First-principles data

formula	space group	system	theory	result
Hf2AgZn16	R3m, No. 160	-	r²SCAN	EFG Vzz (Ag) -1.91 ×10²¹ V/m²; electric field gradient asymmetry η at the silver nucleus 0.00
FrAs2	C2/m, No. 12	-	r2SCAN+rVV10	effective hole mass along a direction tilted 4° from the c axis 0.40 m_e; mh* along b 1.7 m_e; hole effective mass at 4° from the normal to the bc plane 2.5 m_e
BaCoIn3	Pm-3m	-	r²SCAN	modulus of rigidity (G) 34.6 GPa; Young's modulus 85.6 GPa; Poisson's ratio ν 0.24; ρ 6.95 g/cm^3; bulk modulus −V(∂P/∂V) 54.3 GPa; universal elastic anisotropy index 1.1
Ca2Ru2Zn	Immm, No. 71	99Ru Mössbauer spectrum	r²SCAN	isomeric shift of ruthenium referred to Ru metal 0.14 mm/s; Ru quadrupole coupling constant 1.54 mm/s; EFG Vzz (Ru) 19.9 ×10²¹ V/m²; electric field gradient asymmetry η at the ruthenium nucleus 0.05